Computed values

CHOH adsorbed on Rh(211) precovered with 9.4 CO per nm², 1.07 nm² cell
functional: rev-vdW-DF2
remark: this method missed its lab check on clean surfaces; an adsorbed state may be short-lived
ΔE_ads relative to the clean surface (positive = weaker adsorption): 0.46 eV

the aqueous cleavage of the Si-N bond of SiF3-NHSiH3 (a cluster model of silicon nitride) by HF, no further explicit waters, etchant at 1 mol/L, associative path
functional: DLPNO-CCSD(T)/CBS//B3LYP-D4 plus ωB97M-V/SMD solvation
remark: this method missed its lab check
complexation free energy at 25 °C (reactant complex minus separated reactants): 24.7 kJ mol⁻¹
Gibbs free energy difference ΔG at 25 °C of transition state 1 (Si-F formation accompanied by H transfer) with respect to the sum of the isolated reactants: 92.4 kJ mol⁻¹
relative Gibbs energy of the intermediate adduct (25 °C, separated reactants taken as zero): -47.7 kJ mol⁻¹
Gibbs free energy of the product complex relative to the separated reactants at 25 °C: -15.6 kJ mol⁻¹

amorphous In-Ga-Zn oxide (In:Ga:Zn = 1:1:4), Zn atom (bonded to 4 O; 3.05 Å from the defect) at an O vacancy (charge +2; the missing O was bonded to 1 Ga and 2 Zn; nearest metals Zn at 2.1 Å, Zn at 2.3 Å, Ga at 2.9 Å, Zn at 3.1 Å and Zn at 3.2 Å)
functional: DFT-r2SCAN
remark: not checked against measurements; a learned potential made the glass; without the cell's charged background, about 0.2 eV higher per unit of positive charge; with the core hole its sign may differ
initial-state Zn 1s core-level binding energy shift relative to the Zn average in the defect-free film: 0.12 eV
initial-state Zn 1s core-level shift (CLS) from the same atom's binding energy in the pristine structure: -0.07 eV

cubic diamond (carbon), substitutional S atom next to a substitutional S atom, charge 0, C2h but nearly D3d symmetry
functional: DFT-r2SCAN
sulfur–sulfur bond distance in the defect centre: 1.628 Å
net μ_spin: 0 μ_B

the reactant complex of the gas-phase ligand exchange HfH(CH3O)3 + AlH3 → HfH2(CH3O)2 + AlH2(CH3O), singlet
functional: ωB97X-D3(BJ)
Hf-O bond length (bond that breaks during the reaction): 1.91 Å
MBO of the Hf–O bond that breaks in the reaction: 1.08
Al-H bond length (bond that breaks during the reaction): 1.68 Å
MBO of the Al–H bond that breaks in the reaction: 0.56
r_Hf–H (bond formed during the reaction): 2.07 Å
MBO of the Hf–H bond that forms in the reaction: 0.37

wurtzite GaN in P63mc, Li on Ga's site next to interstitial Be, charge +1, spin 1/2, about Cs symmetry, nucleus: N with 4 Ga at 1.94 to 1.95 Å, 2.97 Å from the atom with the most spin, mean of 2 alike
functional: DFT-HSE06
smallest-magnitude principal value of the ¹⁴N hyperfine tensor: 0.60 MHz
¹⁴N principal hyperfine coupling constant (middle by magnitude): 0.61 MHz
principal ¹⁴N hyperfine coupling constant of largest magnitude: 8.93 MHz
part of the ¹⁴N hyperfine constant a_iso due to core-electron spin polarization: -2.70 MHz

a C vacancy near the interface of SiO2 on 4H-SiC(1-100), 1.2 Å into the 4H-SiC from interface 2, at a site bonded to 4 Si
functional: TASK
remark: one site in one model; the same calculation in HSE06 missed its lab check
U_eff (q = 0): 1.62 eV

α-Al2O3 in R-3c, Cr on Al's site, charge -2, spin 5/2, about C3 symmetry, nucleus: Al with 6 O at 1.78 to 2.02 Å, 3.01 Å from the atom with the most spin, mean of 3 alike
functional: DD-PBE0 on HSE06 geometries
remark: the isotropic part lacks core polarization
²⁷Al isotropic hyperfine coupling constant: 0.77 MHz
²⁷Al dipolar hyperfine coupling b (A∥ = a_iso + 2b): 0.68 MHz

N on O's site near the interface of amorphous SiO2 on amorphous InGaZnO4, 6.5 Å into the amorphous InGaZnO4 from interface 1
functional: DFT-HSE06
remark: one site in one model; shallow levels aren't counted; includes a wider rearrangement of the stack; a lower state of another sort isn't counted; a more oxidized form may be more stable
stable charge state at the VBM of amorphous InGaZnO4: 5 e
defect charge state with the Fermi level at the conduction band edge of amorphous InGaZnO4: -1 e

H3O⁺-mediated Ge–O bond hydrolysis in Ge(OH)3–OGe(OH)3 (GeO2 cluster model) in aqueous solution, 1 explicit waters beyond the reactants, c(etchant) = 1 mol/L, associative
functional: ωB97M-V/C-PCM//B3LYP-D4
remark: this method missed its lab check; with so few waters the separated reactants lie too high, so the etchant seems too reactive
Gibbs free energy of the product complex relative to the separated reactants at 25 °C: 34.4 kJ mol⁻¹

hydroxylated wurtzite ZnO(0001) (5.6 bridging OH/nm²), Ga atom (in C4H10Ga; bonded to 2 C, and to 2 O of the surface) of reacted GaEt3 (split into C4H10Ga (on O) and C2H5 (on Zn)), adsorbed at a surface density of 0.92 × 10¹⁴ per cm²
functional: PBEsol ΔSCF on r2SCAN+rVV10 geometries
remark: not checked against measurements; the slab has an unscreened polarization field; other products may be lower
gallium 2p3/2 core-level binding-energy shift relative to gas-phase TEG Ga bonded to 3 C: -2.92 eV

fifth intermediate in the aqueous cleavage of the Si-N bond of Si(OSiH3)2(NH2)-NHSiH3 (a cluster model of silicon oxynitride) by F⁻ with NH4⁺, 3 further explicit waters, etchant at 1 mol/L, its parts already together, associative path; at this point: adduct
functional: B3LYP-D4/C-PCM
d(Si–N) for the bond to the leaving group: 1.962 Å
Si–F bond distance (new bond): 1.737 Å
angle between the newly formed bond and the leaving-group bond: 89 deg

interstitial-type In defect near the boundary of non-crystalline HfO2 on non-crystalline In3GaZn2O8, on the amorphous HfO2 side of interface 1 at 0.5 Å, 5 O neighbours in the +3 state and 5 O + 1 Zn in the +1 state
functional: TASK
remark: one site in one model; a metastable level in HSE06; includes a wider rearrangement of the stack; the defect moves or rebonds away from this site; not converged with the cell's size; the same calculation in HSE06 missed its lab check
defect level (+2/+1) above EV of a-In3GaZn2O8: 0.74 eV

CH3CHCHC* → CH2CHCHC* + H* on Co(0001)
functional: optB88-vdW//rev-vdW-DF2
remark: the same calculation in rev-vdW-DF2 missed its lab check
forward barrier Ea,fwd, referenced to the adsorbed reactant: 0.48 eV

4H-carborundum, N substituting for C next to a C vacancy, h and k C sites, moment 0 μB for q = +1 and 1 μB for q = 0, metastable structure for q = 0
functional: DD-r2SCAN
remark: a lower electronic state was found; such barriers missed their lab check, and real ones can be far lower
activation barrier for capture of an electron at charge +1, Marcus model: 0.11 eV
classical activation energy for hole capture at charge 0, from the CC diagram: 1.78 eV
Eb (Marcus), hole capture, q = 0: 0.97 eV

additional rhenium atom in the amorphous Ta50N32O18 matrix, largest interstitial voids as initial sites, relaxed, arithmetic mean over sites
functional: RPBE on r2SCAN geometries
remark: not checked against measurements; a learned potential made the glass; the glass settled further at some sites
formation energy in the Re-rich limit (bulk Re reference): 1.88 eV

monoclinic HfO2 in P21/c, W on Hf's site next to interstitial O, charge +1, spin 1/2, about C1 symmetry, nucleus: W with 7 O at 1.87 to 2.29 Å, part of the defect, 3.72 Å from the atom with the most spin
functional: DFT-HSE06
remark: transition-metal guests' couplings missed their lab check; this charge is never the stable one; the PAW potential made test molecules' isotropic parts too large; the isotropic part lacks core polarization; in a test radical the isotropic part was over 25% off the all-electron value
tungsten-183 isotropic HFCC: -0.74 MHz

initially bare Si(100), with buckled dimers (p(2×2)), after adding 10.2 Cl per nm², one impact of a neutral 25 eV Xe atom, incident along the normal, aimed at a point 0.1 Å from the highest Si atom, on a line that passes 1.85 Å from Cl 1.0 Å above the top and 0.10 Å from Si at the top, slab at 0 K, depths below the host's highest atom, negative above it
functional: r2SCAN molecular dynamics
remark: one trajectory, not a mean
slab kinetic energy at 1.3 fs: 0.00 eV
slab kinetic energy at 11.6 fs: 0.00 eV
slab kinetic energy at 22.3 fs: 0.01 eV
slab kinetic energy at 33.5 fs: 0.31 eV
slab kinetic energy at 46 fs: 3.06 eV
slab kinetic energy at 51.9 fs: 5.99 eV

β-gallia in C2/m, Li substituting for Ga next to N substituting for O, charge 0, spin 1/2, on the O site with 3 Ga at a mean 1.91 Å and the Ga site with 6 O at a mean 2.00 Å, about C1 symmetry, nucleus: O with 3 Ga at 1.83 to 1.99 Å, 2.63 Å from the atom with the most spin
functional: DFT-HSE06
spin-up minus spin-down p occupation in the atom's PAW sphere: 0.017 electrons

bare (10-10)-oriented AlN substrate, etch step CF4(g) → CF2 (on 1 N) + 2 F (each on 1 Al), with the surface's Al-N formed, and Al-N parted (CF4 breaking its C-F bond), 0.93 nm² supercell
functional: rev-vdW-DF2//r2SCAN+rVV10
remark: not checked against measurements; a lower path may exist; crowded by its periodic images
activation energy Ea with respect to the adsorbed reactant state: 0.94 eV
barrier height relative to the separated reactants: 0.68 eV
reverse barrier: 5.86 eV
overall activation energy (maximum energy increase from any state to any subsequent state): 0.94 eV

m-zirconium oxide, Cl substituting for O next to an O vacancy, charge 0, spin 1/2, on the O site with 3 Zr at a mean 2.09 Å and the O site with 3 Zr at a mean 2.09 Å, about C1 symmetry, nucleus: Zr with 6 O at 2.03 to 2.32 Å, 4.01 Å from the atom with the most spin
functional: DFT-HSE06
remark: hardly checked against measurements for such a metal; much of the isotropic part may be the PAW potential's error; the isotropic part is numerically unsure by about 3 MHz; the orbital term is left out, and may be large; the isotropic part lacks core polarization
A(⁹¹Zr) principal value (smallest in magnitude): 13.0 MHz
intermediate-magnitude principal value of the ⁹¹Zr hyperfine tensor: 15.9 MHz
A(⁹¹Zr) principal value (largest in magnitude): 20.1 MHz

bare (110) face of GaAs, intact adsorbed AlMe2Cl, adsorbed at a surface density of 0.74 × 10¹⁴ per cm²
functional: r2SCAN on r2SCAN+rVV10 geometries
adsorbate-induced vacuum level shift relative to the adsorbate-free surface: 0.03 eV

SiH3N(CH3)2 adsorbate on the Si termination of TaSi2(10-12) with an existing N(CH3)2 adlayer (3.9 N(CH3)2 nm⁻²), 1.53 nm² surface supercell
functional: RPBE//rev-vdW-DF2
remark: the same calculation in rev-vdW-DF2 missed its lab check on clean surfaces; an adsorbed state may be short-lived; it may split as it lands; it binds differently on the clean surface
ΔE_ads relative to the clean surface (positive = weaker adsorption): 0.83 eV

the reaction SiHCl3* → SiCl3* + H* on Si-terminated tetragonal MoSi2(112) precovered with 6.5 Br per nm², 1.24 nm² cell
functional: harmonic transition-state theory on rev-vdW-DF2
remark: this method missed its lab check on clean surfaces' barriers; the layer has a lower arrangement that the search missed; the surface itself rearranges; counts from the reactant's rearranged layer; the top may be too high, as its layer is in a higher form than the reactant's; may be too fast, as any rise to the separated fragments isn't counted
log10(reaction probability per collision from the gas) at 300 °C, site blocking by the layer ignored: -15.2

V_O defect in the interface region of SiO2 on Si(001), 0.1 Å into the Si from interface 1, total charge +1, reaction: Si-H-Si → Si-Si + H on a nearby anion
functional: DFT-HSE06
remark: one path at one site in one model; more than one step, with one saddle converged; the products have a lower arrangement; not checked against measurements
reverse barrier: 0.76 eV

rhombohedral yttrium oxide fluoride, Ar interstitial
functional: DFT-HSE06
remark: a lower state may be missing; the carriers may be the host's own; a charge may not be stable; the host's gap may be too narrow; this method missed its lab check
(0/+) defect level above the top of the valence band: 0.56 eV
(0/+) defect level below the bottom of the conduction band: 6.07 eV
(2-/0) defect level above the top of the valence band: 6.46 eV
(2-/0) defect level below the bottom of the conduction band: 0.18 eV

α-cristobalite SiO2(101) surface with 4.9 single silanol groups per nm², band of the O-H stretch of hydrogen-bonded OH bonded to Ge (one mode per cell) at the reacting site after the step Ge-O-H* + HfCl4 → Ge-O-HfCl3* + HCl (earlier: GeCl4 binds at O-H and loses Cl as HCl, then H2O replaces the grafted group's Cl with OH, releasing HCl (three times)), 1.6 nm² supercell
functional: DFT-PBEsol
remark: such values missed their lab check in r2SCAN+rVV10; the product may have lower forms
harmonic wavenumber: 2961 cm⁻¹

amorphous In-Ga-Zn oxide (In:Ga:Zn = 4:1:1), O atom (bonded to 3 In; 3.16 Å from the defect) at an O vacancy (charge 0; the missing O was bonded to 4 In; nearest metals In at 1.9 Å, In at 2.2 Å, In at 2.3 Å, In at 2.7 Å and In at 3.9 Å)
functional: DFT-r2SCAN
remark: not checked against measurements; a learned potential made the glass; with the core hole its sign may differ
initial-state O 1s core-level binding energy shift relative to the O average in the defect-free film: -0.45 eV
initial-state O 1s core-level shift (CLS) from the same atom's binding energy in the pristine structure: 0.10 eV

As_Ga near the Al2O3/cation-terminated In0.5Ga0.5As(001) interface, d = 6.5 Å from interface 1 on the In0.5Ga0.5As side, upper In0.5Ga0.5As (001) face with cation termination contacting Al2O3, 4×As coordination
functional: DFT-r2SCAN
remark: one site in one model; the same calculation in HSE06 missed its lab check
U_eff (q = 0): 0.99 eV

adsorbed atomic H on Al-terminated Al3Ta(110) precovered with N(CH3)2 at 3.6 × 10¹⁴ cm⁻², 1.4 nm² surface supercell
functional: r2SCAN+rVV10//rev-vdW-DF2
remark: the same calculation in rev-vdW-DF2 missed its lab check on clean surfaces
E_form (ref. H2(g)): -0.39 eV
ΔE_ads relative to the clean surface (positive = weaker adsorption): -0.44 eV

anatase titanium(IV) oxide, N substituting for O, net spin moment: 2 μB for charge +3, 1 μB for charge +2, metastable defect configuration for charge +2
functional: DFT-HSE06
remark: one charge is never the lowest (negative U); such barriers missed their lab check, and real ones can be far lower
activation barrier for capture of an electron at charge +3, Marcus model: 0.01 eV

one H2 molecule on free-standing monolayer 1H-WS2 with a vacancy of one W and three of its S neighbours (cut from the upper face), in its physisorption well on the upper side
functional: r2SCAN+rVV10
remark: the defect has reconstructed, with an atom moved to another site; the molecule can also react with the sheet
height of its centre of mass above the sheet's mid-plane: 3.33 Å
in-plane radial distance r of the center of mass from the defect center: 1.85 Å
θ_tilt of the molecular axis from the sheet normal: 77 deg
q_Bader(molecule): -0.01 e
closest H(molecule)···W(sheet) contact: 3.78 Å
closest H(molecule)···S(sheet) contact: 3.24 Å